Relaxed structures from a DFT study of an O vacancy holding one H in amorphous Ga-Sn-Zn oxide (Ga:Sn:Zn = 1:2:4)

They can include metastable forms and reference structures, such as a clean host or a free molecule. Learned potentials proposed many of the starting structures, and made any amorphous part.

A periodic cell (Ga10O95Sn20Zn40), relaxed in r2SCAN:
165
Lattice="12.6752 0 0 0 12.6752 0 0 0 12.6752" pbc="T T T"
O 1.761 8.975 0.135
O 11.965 1.363 0.168
O 5.046 6.026 0.187
Ga 8.71 12.546 0.211
O 8.955 1.645 0.28
Zn 5.612 11.515 0.314
O 6.423 8.808 0.5
Sn 8.345 8.31 0.616
O 4.304 0.436 0.69
O 5.872 3.005 0.767
O 0.441 3.773 0.821
O 12.325 10.661 0.904
Ga 7.719 2.764 1.076
Zn 2.45 3.766 1.055
O 2.37 5.783 1.16
Zn 2.478 12.416 1.181
O 10.788 5.526 1.448
O 10.195 8.738 1.355
Sn 0.197 5.764 1.472
Ga 12.552 2.183 1.671
Ga 4.079 6.429 1.693
Zn 10.543 10.729 1.661
O 8.691 11.477 1.705
Zn 2.209 9.218 1.951
O 6.873 0.939 2.061
O 1.318 1.127 2.106
Sn 5.042 1.783 2.113
Zn 5.653 9.07 2.214
O 3.886 8.191 2.268
O 8.296 7.207 2.404
O 5.755 11.043 2.364
O 2.533 11.079 2.549
O 3.382 2.938 2.587
O 8.481 3.403 2.646
O 12.444 7.425 2.617
Zn 10.243 4.2 2.883
Sn 10.356 7.347 2.911
O 5.064 5.635 3.014
O 11.55 2.648 3.126
Sn 7.45 12.017 3.176
O 10.964 11.79 3.304
O 0.777 5.185 3.444
Zn 6.827 6.33 3.434
Zn 4.192 11.289 3.588
O 4.117 0.596 3.674
Zn 10.595 0.971 3.847
Sn 2.288 1.424 3.802
O 1.665 8.898 3.847
O 5.75 2.733 3.861
O 5.984 8.272 3.979
O 8.298 10.295 4.039
Zn 4.342 4.24 4.083
O 10.448 5.732 4.08
Zn 1.15 10.774 4.063
O 8.656 0.765 4.285
Sn 1.04 7.046 4.289
Sn 7.733 2.985 4.445
Zn 3.886 8.395 4.394
O 10.616 8.653 4.391
Zn 0.132 3.676 4.533
Sn 10.387 10.544 4.715
O 1.466 12.573 4.803
O 1.926 2.942 4.937
O 7.384 5.027 4.865
O 6.459 12.213 5.003
O 2.951 6.834 5.073
Zn 5.329 1.16 5.217
O 3.89 10.24 5.192
O 9.539 3.344 5.301
Sn 7.238 9.102 5.264
O 11.501 1.114 5.547
Zn 9.284 5.34 5.535
O 12.308 10.654 5.536
O 8.357 7.52 5.753
O 4.197 4.528 6.017
O 0.045 7.12 5.968
O 7.007 2.097 6.096
Sn 7.998 0.096 6.266
O 12.11 3.744 6.314
O 9.336 11.166 6.31
Sn 0.196 12.621 6.435
Ga 10.593 2.43 6.53
Zn 7.011 6.289 6.513
Ga 3.947 6.309 6.599
Zn 2.747 2.933 6.71
O 5.445 7.466 6.704
Zn 0.032 8.98 6.697
O 4.362 1.817 6.776
Zn 11.904 5.641 6.761
Zn 5.687 3.49 6.85
O 6.687 9.977 6.886
Sn 3.229 10.585 7.029
O 1.923 8.992 7.209
O 9.337 1.198 7.279
O 9.995 5.679 7.342
O 1.05 1.544 7.356
Zn 9.587 7.672 7.368
O 1.572 11.59 7.463
O 6.405 5.052 7.757
O 11.097 8.808 7.859
Zn 10.339 10.598 7.912
O 11.654 12.046 7.966
O 6.977 0.081 8.061
O 4.184 11.942 8.149
Sn 0.271 3.068 8.306
O 2.145 3.89 8.275
O 3.271 6.588 8.305
Sn 6.205 8.7 8.388
Zn 8.13 2.022 8.532
O 10.932 2.753 8.481
O 8.049 7.876 8.495
O 4.21 9.391 8.453
Sn 4.967 1.044 8.566
O 12.35 5.04 8.684
O 6.256 2.601 8.76
Zn 1.583 5.668 9.044
Sn 2.501 8.413 9.086
Sn 10.379 4.791 9.246
Zn 0.684 11.563 9.215
Zn 10.558 0.413 9.287
Ga 6.761 4.306 9.342
O 8.556 3.87 9.479
O 9.345 11.143 9.523
O 0.863 7.412 9.591
Zn 11.691 7.912 9.704
O 6.459 10.268 9.723
O 3.596 1.882 9.806
O 1.987 10.245 9.945
Zn 4.617 10.991 9.85
O 10.251 6.621 10.04
Sn 7.462 11.991 9.96
O 8.805 1.01 10.129
Zn 4.411 6.236 10.115
O 5.927 7.565 10.07
O 5.527 0.193 10.344
O 0.783 2.797 10.274
Ga 2.568 3.337 10.321
Zn 8.475 7.562 10.318
O 12.199 12.58 10.362
O 5.743 4.808 10.716
O 2.704 5.178 10.672
O 3.369 7.873 10.886
O 11.652 9.444 10.938
Ga 10.047 10.287 11.025
O 10.666 3.959 11.167
Zn 9.056 2.684 11.25
O 8.719 9.167 11.51
Zn 4.184 1.206 11.557
Zn 5.248 8.63 11.55
Zn 12.251 2.998 11.686
Ga 2.452 10.274 11.736
Zn 1.965 6.843 11.82
O 4.329 10.466 11.8
O 7.282 11.861 11.993
O 8.391 6.668 12.139
O 3.231 2.942 12.156
O 10.257 11.705 12.227
O 1.732 11.979 12.153
Zn 4.723 4.154 12.276
Zn 6.842 5.548 12.294
Sn 12.344 12.147 12.254
Zn 9.809 5.278 12.439
O 8.164 4.09 12.489
O 0.119 6.816 12.463
Zn 12.426 8.801 12.667

A periodic cell (Ga10HO94Sn20Zn40, charge +1), relaxed in r2SCAN:
165
Lattice="12.6752 0 0 0 12.6752 0 0 0 12.6752" pbc="T T T"
O 11.912 1.33 0.191
O 8.919 1.539 0.202
O 5.027 6.019 0.161
O 1.669 8.935 0.168
Ga 8.753 12.411 0.201
Zn 12.339 8.858 0.303
Zn 5.558 11.499 0.357
Sn 8.317 8.345 0.52
O 6.401 8.87 0.459
O 4.263 0.43 0.691
O 5.886 2.967 0.72
O 0.447 3.723 0.79
Ga 7.74 2.699 1.044
Zn 2.448 3.732 1.06
O 2.361 5.78 1.116
O 10.266 8.595 1.066
O 12.197 10.758 1.063
Zn 2.432 12.417 1.182
O 10.774 5.51 1.359
Sn 0.182 5.703 1.369
Ga 12.521 2.16 1.683
Ga 4.089 6.419 1.68
O 8.733 11.36 1.707
O 6.894 0.902 2.035
Zn 2.219 9.219 1.951
O 1.325 1.157 2.103
Sn 5.066 1.766 2.093
Zn 10.553 10.531 2.078
O 3.878 8.184 2.217
Zn 5.646 9.075 2.19
O 8.286 7.29 2.328
O 12.496 7.425 2.407
O 5.767 11.041 2.381
O 3.414 2.957 2.571
O 8.489 3.4 2.595
O 2.536 11.073 2.55
Sn 10.363 7.328 2.721
Zn 10.235 4.215 2.85
O 5.1 5.643 2.981
O 11.53 2.663 3.128
Sn 7.499 12 3.187
O 0.709 5.179 3.383
Zn 6.861 6.37 3.394
O 4.126 0.62 3.646
Zn 4.202 11.318 3.595
O 10.774 11.786 3.585
O 10.72 9.034 3.685
Sn 2.314 1.488 3.787
O 5.777 2.743 3.822
O 1.657 8.883 3.832
Zn 10.578 0.971 3.914
O 5.92 8.264 3.946
O 10.428 5.812 4.002
Zn 1.145 10.822 4.005
Zn 4.406 4.256 4.067
Sn 1.029 7.022 4.199
O 8.264 10.321 4.174
O 8.603 0.876 4.275
Sn 7.76 2.992 4.41
Zn 3.823 8.408 4.352
Zn 0.096 3.675 4.532
O 7.416 5.052 4.809
O 1.551 12.627 4.798
O 1.92 3.016 4.905
O 2.931 6.819 5.039
Sn 10.404 10.433 5.02
O 6.439 12.262 4.989
Zn 5.322 1.206 5.189
O 3.911 10.239 5.183
O 9.569 3.413 5.264
Sn 7.106 9.119 5.265
Zn 9.325 5.39 5.508
O 12.448 10.734 5.48
O 11.57 1.2 5.558
O 8.313 7.562 5.65
O 12.654 7.156 5.851
O 4.242 4.568 6.002
O 6.99 2.167 6.09
Sn 7.951 0.181 6.251
O 12.104 3.807 6.335
Zn 7.002 6.269 6.424
O 9.269 11.337 6.43
Sn 0.26 12.659 6.401
Ga 10.599 2.476 6.501
Ga 3.95 6.35 6.564
Zn 0.109 9.021 6.566
O 4.346 1.853 6.746
Zn 2.77 3.015 6.656
O 5.475 7.484 6.681
Zn 11.934 5.718 6.814
O 10.785 9.176 6.849
Zn 5.71 3.528 6.852
O 6.644 10.007 6.907
Sn 3.244 10.6 7.013
O 9.304 1.308 7.234
Zn 9.532 7.747 7.244
O 1.94 9.004 7.179
O 1.112 1.571 7.339
O 10.005 5.756 7.37
O 1.595 11.614 7.48
O 6.507 5.062 7.749
Zn 10.343 10.736 7.955
O 11.679 12.116 7.952
O 6.925 0.148 8.07
O 2.159 3.947 8.233
O 4.187 11.948 8.155
Sn 0.313 3.091 8.268
O 3.31 6.627 8.286
Sn 6.216 8.72 8.384
Sn 4.889 1.084 8.541
Zn 8.077 1.997 8.522
O 10.992 2.666 8.494
O 8.098 7.932 8.488
O 4.205 9.402 8.464
O 12.326 5.026 8.707
O 6.21 2.615 8.786
Zn 1.622 5.688 9.007
Sn 2.47 8.425 9.072
Zn 10.74 0.669 9.2
Sn 10.377 4.727 9.245
Zn 0.757 11.65 9.235
Ga 6.778 4.304 9.343
O 0.793 7.408 9.375
H 9.664 10.63 9.444
O 8.566 3.781 9.484
O 6.477 10.33 9.714
O 3.528 1.88 9.793
O 1.988 10.25 9.947
Zn 4.543 10.965 9.852
O 8.851 0.808 10.03
Sn 7.277 12.114 10.025
Zn 4.434 6.255 10.075
O 5.931 7.606 10.055
O 0.796 2.818 10.242
Ga 2.566 3.365 10.317
O 10.245 6.448 10.278
Zn 8.449 7.492 10.285
O 5.431 0.239 10.358
O 12.233 12.613 10.374
Zn 11.95 7.377 10.548
O 2.732 5.199 10.64
O 5.753 4.832 10.698
O 3.34 7.888 10.881
Ga 10.155 10.106 10.99
O 10.676 3.836 11.136
O 11.74 9.271 11.094
Zn 9.082 2.612 11.247
O 8.668 9.178 11.385
Zn 5.216 8.637 11.548
Zn 4.124 1.222 11.57
Zn 12.267 2.898 11.663
Ga 2.386 10.223 11.754
O 4.272 10.462 11.802
Zn 2.096 6.786 11.913
O 10.215 11.662 11.985
O 7.221 11.874 12.029
O 3.223 2.958 12.14
O 8.305 6.67 12.106
Zn 4.736 4.137 12.249
O 1.637 11.903 12.198
Zn 9.795 5.29 12.312
Zn 6.834 5.488 12.333
O 0.148 6.692 12.283
Sn 12.251 12.111 12.278
O 8.184 4.048 12.461

A periodic cell (Ga10HO94Sn20Zn40, charge +1), relaxed in HSE06:
165
Lattice="12.6752 0 0 0 12.6752 0 0 0 12.6752" pbc="T T T"
O 11.927 1.342 0.188
O 8.894 1.541 0.19
O 5.032 6 0.169
O 1.668 8.961 0.177
Ga 8.743 12.415 0.196
Zn 12.345 8.884 0.293
Zn 5.559 11.52 0.36
Sn 8.329 8.315 0.516
O 6.423 8.834 0.469
O 4.264 0.441 0.697
O 5.885 2.955 0.725
O 0.447 3.736 0.802
Ga 7.733 2.699 1.05
O 12.172 10.777 1.047
Zn 2.449 3.729 1.058
O 2.365 5.779 1.123
O 10.254 8.593 1.083
Zn 2.431 12.419 1.183
O 10.79 5.508 1.366
Sn 0.188 5.712 1.382
Ga 12.528 2.167 1.682
Ga 4.095 6.417 1.679
O 8.732 11.401 1.719
O 6.879 0.899 2.048
Zn 2.245 9.222 1.955
O 1.329 1.168 2.106
Sn 5.065 1.768 2.1
Zn 10.537 10.537 2.083
O 3.894 8.18 2.22
Zn 5.663 9.076 2.194
O 8.299 7.273 2.318
O 12.485 7.415 2.429
O 5.773 11.041 2.387
O 3.419 2.943 2.565
O 8.487 3.385 2.601
O 2.545 11.078 2.555
Sn 10.366 7.331 2.727
Zn 10.234 4.212 2.851
O 5.099 5.654 2.987
O 11.539 2.66 3.124
Sn 7.494 12.006 3.192
O 0.721 5.195 3.388
Zn 6.869 6.365 3.396
Zn 4.207 11.326 3.606
O 10.78 11.777 3.597
O 4.123 0.629 3.652
O 10.687 9.03 3.698
Sn 2.316 1.477 3.781
O 5.784 2.743 3.819
O 1.652 8.872 3.823
Zn 10.574 0.963 3.924
O 10.418 5.817 3.994
O 5.928 8.277 3.962
Zn 1.164 10.818 4.022
Zn 4.423 4.258 4.068
Sn 1.032 7.025 4.203
O 8.256 10.332 4.17
O 8.597 0.874 4.276
Sn 7.762 2.986 4.411
Zn 3.831 8.409 4.36
Zn 0.11 3.673 4.53
O 7.417 5.039 4.811
O 1.532 12.639 4.793
O 1.925 2.995 4.895
Sn 10.415 10.436 5.022
O 6.45 12.267 4.99
O 2.92 6.833 5.054
Zn 5.33 1.208 5.191
O 3.868 10.252 5.198
O 9.566 3.399 5.258
Sn 7.127 9.125 5.257
Zn 9.321 5.374 5.5
O 12.448 10.734 5.489
O 11.567 1.19 5.567
O 8.294 7.557 5.648
O 12.664 7.149 5.848
O 4.24 4.572 6.003
O 6.994 2.163 6.079
Sn 7.954 0.186 6.245
O 12.104 3.802 6.331
Zn 6.974 6.268 6.418
O 9.265 11.342 6.411
Sn 0.258 12.661 6.402
Ga 10.601 2.472 6.497
Ga 3.937 6.347 6.57
Zn 0.102 9.014 6.563
Zn 2.761 2.992 6.657
O 5.458 7.468 6.707
O 4.355 1.853 6.756
Zn 11.927 5.71 6.809
O 10.769 9.176 6.835
Zn 5.707 3.522 6.851
O 6.627 9.983 6.889
Sn 3.236 10.601 7.031
O 9.299 1.309 7.224
Zn 9.514 7.739 7.235
O 1.925 9.028 7.214
O 1.089 1.579 7.335
O 10.002 5.746 7.363
O 1.606 11.638 7.473
O 6.533 5.038 7.742
Zn 10.337 10.735 7.942
O 11.684 12.109 7.947
O 6.926 0.146 8.062
O 2.143 3.939 8.225
O 4.186 11.952 8.152
Sn 0.304 3.094 8.265
O 3.295 6.634 8.285
Sn 6.209 8.722 8.377
Sn 4.895 1.079 8.54
Zn 8.08 1.985 8.523
O 10.991 2.67 8.486
O 8.086 7.946 8.485
O 4.198 9.405 8.465
O 12.316 5.017 8.701
O 6.214 2.602 8.791
Zn 1.626 5.683 9.006
Sn 2.47 8.424 9.082
Zn 10.744 0.661 9.195
Sn 10.375 4.727 9.237
Zn 0.756 11.642 9.228
Ga 6.782 4.289 9.336
O 0.807 7.402 9.392
O 8.573 3.781 9.485
H 9.663 10.65 9.456
O 6.489 10.343 9.691
O 3.542 1.885 9.784
Zn 4.556 10.964 9.846
O 8.841 0.789 10.019
O 5.91 7.627 10.041
O 1.986 10.242 9.95
Sn 7.271 12.121 10.017
Zn 4.434 6.262 10.07
O 0.792 2.821 10.232
O 10.255 6.454 10.232
Ga 2.564 3.356 10.306
Zn 8.492 7.513 10.274
O 5.435 0.242 10.35
O 12.224 12.589 10.377
O 2.74 5.185 10.63
Zn 11.956 7.374 10.554
O 5.768 4.838 10.688
O 3.329 7.885 10.884
Ga 10.155 10.121 11.005
O 10.675 3.849 11.127
O 11.724 9.263 11.096
Zn 9.075 2.628 11.25
O 8.684 9.173 11.402
Zn 4.13 1.232 11.569
Zn 5.22 8.644 11.553
Zn 12.275 2.926 11.666
Ga 2.385 10.229 11.752
O 4.271 10.465 11.8
Zn 2.096 6.761 11.905
O 10.213 11.676 11.991
O 7.222 11.873 12.015
O 3.226 2.964 12.13
O 8.329 6.661 12.092
Zn 4.749 4.13 12.236
O 1.624 11.902 12.205
Zn 9.795 5.27 12.333
Zn 6.842 5.498 12.315
O 0.156 6.687 12.3
Sn 12.246 12.127 12.28
O 8.18 4.047 12.475

A periodic cell (Ga10O95Sn20Zn40), relaxed in HSE06:
165
Lattice="12.6752 0 0 0 12.6752 0 0 0 12.6752" pbc="T T T"
O 1.768 9.001 0.139
O 11.981 1.363 0.167
O 5.051 6.007 0.197
Ga 8.702 12.541 0.208
O 8.931 1.639 0.271
Zn 5.614 11.531 0.318
O 6.439 8.781 0.511
Sn 8.351 8.287 0.616
O 4.308 0.446 0.696
O 5.874 2.989 0.77
O 0.444 3.776 0.83
O 12.308 10.675 0.895
Ga 7.717 2.764 1.079
Zn 2.453 3.758 1.053
O 2.374 5.773 1.173
Zn 2.48 12.421 1.182
O 10.807 5.511 1.445
O 10.173 8.736 1.371
Sn 0.202 5.765 1.484
Ga 12.558 2.185 1.67
Ga 4.081 6.424 1.693
Zn 10.53 10.727 1.666
O 8.683 11.497 1.714
Zn 2.239 9.226 1.953
O 6.858 0.929 2.077
O 1.323 1.136 2.11
Sn 5.045 1.783 2.119
Zn 5.667 9.069 2.22
O 3.901 8.185 2.275
O 8.307 7.195 2.397
O 5.762 11.04 2.377
O 3.39 2.92 2.58
O 12.427 7.41 2.63
O 2.543 11.086 2.555
O 8.477 3.388 2.651
Zn 10.241 4.197 2.879
Sn 10.354 7.353 2.916
O 5.063 5.644 3.019
O 11.557 2.643 3.119
Sn 7.449 12.02 3.185
O 10.947 11.781 3.313
O 0.785 5.202 3.45
Zn 6.832 6.327 3.435
Zn 4.197 11.296 3.602
O 4.116 0.604 3.683
Sn 2.291 1.409 3.798
O 1.649 8.891 3.832
Zn 10.594 0.968 3.855
O 5.758 2.733 3.858
O 5.996 8.28 3.993
Zn 4.355 4.24 4.082
O 10.434 5.74 4.066
O 8.293 10.307 4.053
Zn 1.159 10.771 4.071
O 8.652 0.76 4.287
Sn 1.037 7.053 4.288
Sn 7.733 2.991 4.446
Zn 3.897 8.392 4.404
O 10.586 8.669 4.379
Zn 0.151 3.674 4.529
Sn 10.384 10.55 4.723
O 1.445 12.582 4.796
O 1.933 2.919 4.926
O 7.385 5.021 4.866
O 6.473 12.222 5.008
O 2.935 6.851 5.087
Zn 5.339 1.165 5.219
O 3.852 10.247 5.206
O 9.537 3.34 5.29
Sn 7.257 9.099 5.261
Zn 9.284 5.337 5.526
O 12.296 10.659 5.541
O 11.498 1.11 5.555
O 8.345 7.517 5.761
O 4.192 4.536 6.015
O 0.041 7.121 5.953
O 7.011 2.102 6.084
Sn 8.006 0.11 6.258
O 12.116 3.748 6.304
O 9.334 11.178 6.304
Sn 0.19 12.625 6.436
Ga 10.595 2.438 6.522
Zn 6.986 6.289 6.511
Ga 3.931 6.309 6.601
Zn 2.738 2.909 6.71
O 5.428 7.454 6.724
Zn 0.02 8.974 6.696
O 4.371 1.817 6.785
Zn 11.901 5.642 6.757
Zn 5.68 3.49 6.85
O 6.678 9.948 6.871
Sn 3.223 10.587 7.044
O 1.905 9.02 7.244
O 9.333 1.212 7.263
O 9.995 5.669 7.337
O 1.021 1.552 7.354
Zn 9.571 7.653 7.388
O 1.585 11.619 7.45
O 6.419 5.034 7.755
O 11.081 8.807 7.856
Zn 10.335 10.602 7.91
O 11.662 12.041 7.967
O 6.99 0.079 8.053
O 4.187 11.947 8.142
Sn 0.263 3.08 8.298
O 2.134 3.882 8.265
O 3.252 6.6 8.3
Sn 6.197 8.701 8.382
O 4.203 9.395 8.449
Zn 8.138 2.015 8.535
O 10.929 2.786 8.46
O 8.03 7.878 8.503
Sn 4.973 1.041 8.565
O 12.348 5.042 8.677
O 6.261 2.589 8.762
Zn 1.585 5.668 9.04
Sn 2.501 8.416 9.095
Sn 10.38 4.784 9.234
Zn 0.701 11.573 9.207
Zn 10.555 0.368 9.313
Ga 6.765 4.293 9.336
O 8.559 3.872 9.482
O 9.346 11.14 9.536
O 0.872 7.416 9.604
Zn 11.694 7.912 9.698
O 6.468 10.278 9.699
O 3.608 1.885 9.798
Zn 4.63 10.993 9.842
O 1.997 10.248 9.946
O 10.25 6.611 10.01
Sn 7.463 11.993 9.95
O 8.805 0.999 10.125
Zn 4.409 6.242 10.111
O 5.903 7.586 10.059
O 5.536 0.196 10.332
O 0.778 2.804 10.259
Ga 2.565 3.331 10.305
Zn 8.496 7.571 10.318
O 12.2 12.554 10.374
O 5.757 4.814 10.708
O 2.708 5.168 10.656
O 3.359 7.873 10.886
O 11.635 9.43 10.945
Ga 10.044 10.287 11.041
Zn 9.054 2.687 11.249
O 10.669 3.958 11.152
O 8.726 9.16 11.527
Zn 4.193 1.219 11.556
Zn 5.251 8.637 11.555
Zn 12.26 3.009 11.685
Ga 2.456 10.284 11.732
Zn 1.959 6.825 11.802
O 4.332 10.473 11.797
O 7.282 11.862 11.978
O 3.236 2.95 12.142
O 8.404 6.662 12.137
O 10.253 11.712 12.229
O 1.721 11.978 12.163
Zn 4.74 4.146 12.264
Zn 6.849 5.551 12.285
Sn 12.341 12.152 12.261
Zn 9.814 5.263 12.445
O 8.166 4.087 12.5
O 0.137 6.817 12.488
Zn 12.448 8.811 12.657

A periodic cell (Ga10O95Sn20Zn40), relaxed in r2SCAN:
165
Lattice="12.6752 0 0 0 12.6752 0 0 0 12.6752" pbc="T T T"
O 1.674 8.931 0.141
O 11.946 1.322 0.176
O 5.024 5.994 0.162
O 8.978 1.565 0.3
Zn 12.326 8.849 0.252
Zn 5.612 11.51 0.313
Ga 8.745 12.451 0.261
Sn 8.299 8.315 0.523
O 6.383 8.843 0.454
O 4.295 0.431 0.664
O 5.891 2.967 0.71
O 0.441 3.732 0.773
Ga 7.743 2.718 1.049
Zn 2.441 3.729 1.017
O 2.348 5.782 1.085
O 10.253 8.584 1.06
O 12.255 10.704 1.107
Zn 2.476 12.428 1.162
O 10.775 5.508 1.359
Sn 0.183 5.711 1.357
Ga 12.522 2.168 1.668
Ga 4.074 6.421 1.664
O 8.7 11.35 1.735
Zn 2.191 9.235 1.933
O 6.884 0.894 2.028
Zn 10.541 10.533 2.031
O 1.321 1.15 2.084
Sn 5.064 1.77 2.079
O 3.849 8.184 2.204
Zn 5.613 9.083 2.171
O 8.277 7.27 2.33
O 12.495 7.423 2.41
O 5.749 11.043 2.368
O 3.401 2.952 2.538
O 2.53 11.087 2.54
O 8.467 3.456 2.594
Sn 10.361 7.326 2.71
Zn 10.241 4.213 2.864
O 5.067 5.644 2.981
O 11.541 2.669 3.119
Sn 7.473 11.994 3.198
O 0.728 5.187 3.37
Zn 6.833 6.366 3.39
O 10.783 11.802 3.537
O 4.117 0.621 3.634
Zn 4.191 11.316 3.588
O 10.719 9.036 3.662
Sn 2.302 1.481 3.769
O 5.762 2.752 3.804
O 1.645 8.906 3.82
Zn 10.568 0.978 3.915
O 5.899 8.265 3.927
O 10.434 5.822 3.999
Zn 1.113 10.846 3.978
Zn 4.36 4.25 4.057
Sn 1.023 7.041 4.188
O 8.235 10.294 4.155
O 8.59 0.907 4.253
Zn 3.81 8.418 4.346
Sn 7.748 3.012 4.401
Zn 0.131 3.687 4.518
O 7.397 5.06 4.813
O 1.52 12.64 4.793
O 1.957 3.014 4.896
O 2.915 6.834 5.035
Sn 10.387 10.449 4.968
O 6.432 12.278 4.991
Zn 5.306 1.22 5.176
O 9.565 3.433 5.248
O 3.915 10.246 5.185
Sn 7.079 9.106 5.261
Zn 9.314 5.412 5.497
O 12.426 10.75 5.462
O 11.554 1.219 5.56
O 8.29 7.549 5.636
O 12.64 7.188 5.832
O 4.22 4.566 5.982
O 6.971 2.188 6.07
Sn 7.949 0.235 6.242
O 12.129 3.837 6.301
O 9.276 11.41 6.325
Zn 6.982 6.269 6.43
Sn 0.227 12.665 6.412
Ga 10.591 2.509 6.507
Zn 0.077 9.05 6.549
Ga 3.944 6.34 6.553
O 5.455 7.504 6.648
Zn 2.736 2.909 6.692
O 4.365 1.833 6.765
Zn 11.943 5.733 6.787
O 10.741 9.193 6.811
Zn 5.672 3.53 6.851
O 6.68 9.996 6.916
Sn 3.234 10.616 7.014
O 9.296 1.343 7.228
Zn 9.513 7.755 7.228
O 1.905 9.032 7.177
O 1.088 1.597 7.319
O 10.019 5.789 7.34
O 1.599 11.65 7.475
O 6.381 5.11 7.754
Zn 10.238 10.745 7.882
O 11.675 12.089 7.966
O 6.984 0.12 8.074
O 4.207 11.954 8.143
O 2.166 3.92 8.248
Sn 0.285 3.113 8.265
O 3.284 6.627 8.266
O 10.948 2.804 8.444
Sn 6.203 8.71 8.384
O 4.192 9.4 8.436
Sn 5.001 1.053 8.548
O 8.078 7.891 8.476
Zn 8.15 2.059 8.565
O 6.264 2.63 8.748
O 12.356 5.072 8.688
Zn 1.619 5.686 9.017
Sn 2.47 8.432 9.056
Sn 10.387 4.758 9.218
Zn 0.706 11.597 9.219
Ga 6.766 4.337 9.32
Zn 10.601 0.368 9.38
O 8.555 3.904 9.449
O 0.806 7.422 9.42
O 9.364 11.108 9.541
O 6.436 10.274 9.732
O 3.616 1.883 9.777
Zn 4.593 11.009 9.85
O 1.973 10.245 9.937
O 5.914 7.567 10.037
Sn 7.468 11.983 9.972
O 8.84 0.993 10.113
Zn 4.413 6.243 10.079
O 0.799 2.787 10.223
O 10.256 6.48 10.25
O 5.546 0.204 10.344
Ga 2.581 3.336 10.277
Zn 8.472 7.501 10.279
O 12.214 12.529 10.42
Zn 11.92 7.45 10.519
O 2.724 5.181 10.639
O 5.734 4.808 10.693
O 3.344 7.895 10.865
Ga 10.066 10.197 11.03
O 10.686 3.862 11.128
O 11.663 9.336 11.062
Zn 9.101 2.616 11.273
O 8.65 9.148 11.411
Zn 4.219 1.217 11.533
Zn 5.247 8.669 11.498
Zn 12.259 2.882 11.636
Ga 2.407 10.219 11.734
O 4.285 10.472 11.793
Zn 2.07 6.821 11.889
O 7.293 11.844 12.004
O 3.224 2.929 12.116
O 8.307 6.644 12.099
Zn 4.717 4.128 12.24
O 10.246 11.658 12.167
O 1.656 11.89 12.204
Zn 9.8 5.284 12.305
Zn 6.827 5.473 12.298
O 0.116 6.737 12.286
Sn 12.279 12.076 12.332
O 8.187 4.035 12.442
